[HSE06+D3(BJ)] rhombohedral magnesium gallium telluride MgGa2Te4 (R-3m, rhombohedral): elastic constant C13 = 14.76 GPa, elastic constant C33 = 62.28 GPa, elastic constant C44 = 14.70 GPa, Poisson's ratio (Hill average) = 0.271
[GGA-PBEsol] rhombohedral Sr-Mg-Al compound Sr2MgAl (R3m, rhombohedral): elastic constant C13 = 12.65 GPa, elastic constant C33 = 10.60 GPa, elastic constant C44 = 10.11 GPa, Drude plasma energy (mean over directions) = 2.909 eV, Drude plasma energy (in the basal plane) = 2.555 eV, Drude plasma energy (along c) = 3.510 eV
[GGA-PBEsol] tetragonal Pt-Rh compound PtRh2 (I4/mmm, tetragonal): elastic constant C13 = 219.4 GPa, elastic constant C33 = 433.9 GPa, elastic constant C44 = 171.1 GPa, Drude plasma energy (mean over directions) = 8.655 eV, Drude plasma energy (in the basal plane) = 8.860 eV, Drude plasma energy (along c) = 8.229 eV
[GGA-PBEsol] trigonal Mg-Pd-In-Sn compound MgPdInSn (P3m1, trigonal): elastic constant C13 = 42.99 GPa, elastic constant C33 = 141.4 GPa, elastic constant C44 = 32.63 GPa, Drude plasma energy (mean over directions) = 5.709 eV, Drude plasma energy (in the basal plane) = 6.016 eV, Drude plasma energy (along c) = 5.040 eV
[GGA-PBEsol] tetragonal molybdenum ruthenium silicide MoRu2Si (P4/mmm, tetragonal): elastic constant C13 = 230.7 GPa, elastic constant C33 = 425.4 GPa, elastic constant C44 = 164.3 GPa, Poisson's ratio (Hill average) = 0.285, longitudinal speed of sound in a polycrystal = 6.977 km/s, transverse speed of sound in a polycrystal = 3.822 km/s
[GGA-PBEsol] tetragonal KTiF2Cl2 (P4/mmm, tetragonal): elastic constant C13 = 15.13 GPa, elastic constant C33 = 81.19 GPa, elastic constant C44 = 12.62 GPa, largest spin moment on one atom = 0.746 μB, Poisson's ratio (Hill average) = 0.288, longitudinal speed of sound in a polycrystal = 5.670 km/s
[GGA-PBEsol] RbAlO2 (I-42d): elastic constant C13 = 56.98 GPa, elastic constant C33 = 86.86 GPa, elastic constant C44 = 27.77 GPa, Poisson's ratio (Hill average) = 0.314, longitudinal speed of sound in a polycrystal = 5.433 km/s, transverse speed of sound in a polycrystal = 2.831 km/s
[GGA-PBEsol] tetragonal Mg-Ti-Mo compound MgTi2Mo (P4/mmm, tetragonal): elastic constant C13 = 66.09 GPa, elastic constant C33 = 95.24 GPa, elastic constant C44 = 24.06 GPa, Drude plasma energy (mean over directions) = 3.520 eV, Drude plasma energy (in the basal plane) = 3.625 eV, resistivity times mean free path, ρλ (mean over directions) = 12.83 10⁻¹⁶ Ω m²
[GGA-PBEsol] NaBeP (P-6m2): elastic constant C13 = 5.57 GPa, elastic constant C33 = 74.41 GPa, elastic constant C44 = 13.77 GPa, Poisson's ratio (Hill average) = 0.231, longitudinal speed of sound in a polycrystal = 7.015 km/s, transverse speed of sound in a polycrystal = 4.148 km/s
[GGA-PBEsol] EuTi2Ir2 (I4/mmm): elastic constant C13 = 115.4 GPa, elastic constant C33 = 207.7 GPa, elastic constant C44 = 32.09 GPa, largest spin moment on one atom = 6.733 μB, Poisson's ratio (Hill average) = 0.397, longitudinal speed of sound in a polycrystal = 4.075 km/s
[GGA-PBEsol] BaCuZn2 (R-3m): elastic constant C13 = 19.62 GPa, elastic constant C33 = 75.39 GPa, elastic constant C44 = 5.81 GPa, Drude plasma energy (mean over directions) = 5.172 eV, Drude plasma energy (in the basal plane) = 5.803 eV, Drude plasma energy (along c) = 3.589 eV
[GGA-PBEsol] tetragonal CdZn2STe2 (I-4m2, tetragonal): elastic constant C13 = 44.46 GPa, elastic constant C33 = 70.79 GPa, elastic constant C44 = 26.22 GPa, Poisson's ratio (Hill average) = 0.329, longitudinal speed of sound in a polycrystal = 3.830 km/s, transverse speed of sound in a polycrystal = 1.934 km/s
[GGA-PBEsol] rhombohedral yttrium palladium germanide YPdGe2 (R-3m, rhombohedral): elastic constant C13 = 72.63 GPa, elastic constant C33 = 126.4 GPa, elastic constant C44 = 51.70 GPa, Drude plasma energy (mean over directions) = 4.582 eV, Drude plasma energy (in the basal plane) = 4.433 eV, Drude plasma energy (along c) = 4.866 eV
[GGA-PBEsol] MoFe2AlN (P4/mmm): elastic constant C13 = 100.4 GPa, elastic constant C33 = 547.3 GPa, elastic constant C44 = 100.9 GPa, largest spin moment on one atom = 1.756 μB, Poisson's ratio (Hill average) = 0.267, longitudinal speed of sound in a polycrystal = 7.257 km/s
[r²SCAN] trigonal strontium calcium sulfide SrCa2S3 (P-3m1, trigonal): elastic constant C13 = 36.35 GPa, elastic constant C33 = 102.5 GPa, elastic constant C44 = 47.01 GPa, Poisson's ratio (Hill average) = 0.221, longitudinal speed of sound in a polycrystal = 6.123 km/s, transverse speed of sound in a polycrystal = 3.664 km/s
[GGA-PBEsol] trigonal ordered Cd0.75Mg0.25S0.25Te0.75 (P3m1, trigonal): elastic constant C13 = 30.30 GPa, elastic constant C33 = 71.07 GPa, elastic constant C44 = 10.70 GPa, Poisson's ratio (Hill average) = 0.361, longitudinal speed of sound in a polycrystal = 3.420 km/s, transverse speed of sound in a polycrystal = 1.593 km/s
[GGA-PBEsol] tetragonal Sr2OPo (P4/nmm, tetragonal): elastic constant C13 = 14.26 GPa, elastic constant C33 = 83.59 GPa, elastic constant C44 = 14.50 GPa, Poisson's ratio (Hill average) = 0.296, longitudinal speed of sound in a polycrystal = 3.450 km/s, transverse speed of sound in a polycrystal = 1.859 km/s
[GGA-PBEsol] HfZrMoZn (P4mm): elastic constant C13 = 94.65 GPa, elastic constant C33 = 167.3 GPa, elastic constant C44 = 34.16 GPa, Drude plasma energy (mean over directions) = 4.932 eV, Drude plasma energy (in the basal plane) = 5.227 eV, Drude plasma energy (along c) = 4.282 eV
[HISS+SOC] tetragonal gold copper vanadium selenide AuCu2VSe4 (P-42m, tetragonal): elastic constant C13 = 17.51 GPa, elastic constant C33 = 74.29 GPa, elastic constant C44 = 15.44 GPa, Poisson's ratio (Hill average) = 0.262, longitudinal speed of sound in a polycrystal = 3.137 km/s, transverse speed of sound in a polycrystal = 1.782 km/s
[GGA-PBEsol] trigonal Pd-Ag-Cu compound PdAgCu (P3m1, trigonal): elastic constant C13 = 109.9 GPa, elastic constant C33 = 262.5 GPa, elastic constant C44 = 47.81 GPa, Drude plasma energy (mean over directions) = 6.716 eV, Drude plasma energy (in the basal plane) = 6.890 eV, Drude plasma energy (along c) = 6.353 eV
[GGA-PBEsol] rhombohedral CaLaAsTe (R3m, rhombohedral): elastic constant C13 = 35.88 GPa, elastic constant C33 = 77.66 GPa, elastic constant C44 = 38.44 GPa, Poisson's ratio (Hill average) = 0.251, longitudinal speed of sound in a polycrystal = 4.198 km/s, transverse speed of sound in a polycrystal = 2.422 km/s
[GGA-PBEsol] rhombohedral ordered Ga0.5Al0.5N (R3m, rhombohedral): elastic constant C13 = 84.89 GPa, elastic constant C33 = 415.8 GPa, elastic constant C44 = 96.68 GPa, Poisson's ratio (Hill average) = 0.259, Vickers hardness (empirical estimate) = 16.95 GPa, longitudinal speed of sound in a polycrystal = 8.531 km/s
[LDA] trigonal Pd-Cd compound PdCd2 (P-3m1, trigonal): elastic constant C13 = 88.47 GPa, elastic constant C33 = 189.8 GPa, elastic constant C44 = 21.43 GPa, Poisson's ratio (Hill average) = 0.411, longitudinal speed of sound in a polycrystal = 3.567 km/s, transverse speed of sound in a polycrystal = 1.385 km/s
[GGA-PBEsol] tetragonal Al2CTe (I-42d, tetragonal): elastic constant C13 = 77.71 GPa, elastic constant C33 = 122.0 GPa, elastic constant C44 = 79.52 GPa, Poisson's ratio (Hill average) = 0.265, longitudinal speed of sound in a polycrystal = 6.143 km/s, transverse speed of sound in a polycrystal = 3.471 km/s
[GGA-PBEsol] AgAlSiSe4 (I-4): elastic constant C13 = 33.09 GPa, elastic constant C33 = 51.63 GPa, elastic constant C44 = 25.42 GPa, Poisson's ratio (Hill average) = 0.296, longitudinal speed of sound in a polycrystal = 3.579 km/s, transverse speed of sound in a polycrystal = 1.927 km/s
[LDA] Pb2SrS3 (P-3m1): elastic constant C13 = 50.97 GPa, elastic constant C33 = 94.03 GPa, elastic constant C44 = 52.98 GPa, Poisson's ratio (Hill average) = 0.274, longitudinal speed of sound in a polycrystal = 4.114 km/s, transverse speed of sound in a polycrystal = 2.295 km/s
[HSE] YInSTe (R3m): elastic constant C13 = 11.66 GPa, elastic constant C33 = 24.17 GPa, elastic constant C44 = 8.97 GPa, Poisson's ratio (Hill average) = 0.255, longitudinal speed of sound in a polycrystal = 2.889 km/s, transverse speed of sound in a polycrystal = 1.656 km/s
[GFN1-xTB (tight binding)] Cu2CdI4 (P-42m): elastic constant C13 = 17.17 GPa, elastic constant C33 = 33.30 GPa, elastic constant C44 = 13.42 GPa, Poisson's ratio (Hill average) = 0.294, longitudinal speed of sound in a polycrystal = 2.647 km/s, transverse speed of sound in a polycrystal = 1.429 km/s
[GGA-PBEsol] hexagonal nickel cobalt antimonide Ni6CoSb (P-6m2, hexagonal): elastic constant C13 = 133.7 GPa, elastic constant C33 = 360.8 GPa, elastic constant C44 = 59.83 GPa, largest spin moment on one atom = 1.895 μB, Poisson's ratio (Hill average) = 0.334, longitudinal speed of sound in a polycrystal = 5.696 km/s
[r²SCAN] tetragonal Mn-Fe-Al compound Mn3FeAl4 (P4/mmm, tetragonal) (remark: doubtful: it relaxed to a cell whose proportions differ from the given one's by over 8%): elastic constant C13 = 98.29 GPa, elastic constant C33 = 87.37 GPa, elastic constant C44 = 128.4 GPa, largest spin moment on one atom = 2.862 μB, Poisson's ratio (Hill average) = 0.251, longitudinal speed of sound in a polycrystal = 6.021 km/s
[HSE] MoSiGe (P3212): elastic constant C13 = 129.1 GPa, elastic constant C33 = 429.9 GPa, elastic constant C44 = 143.8 GPa, Poisson's ratio (Hill average) = 0.213, longitudinal speed of sound in a polycrystal = 7.241 km/s, transverse speed of sound in a polycrystal = 4.372 km/s
[GGA-PBEsol] tetragonal lithium strontium nitride Li4SrN2 (I41/amd, tetragonal): elastic constant C13 = 25.64 GPa, elastic constant C33 = 123.1 GPa, elastic constant C44 = 22.23 GPa, Poisson's ratio (Hill average) = 0.275, longitudinal speed of sound in a polycrystal = 6.241 km/s, transverse speed of sound in a polycrystal = 3.480 km/s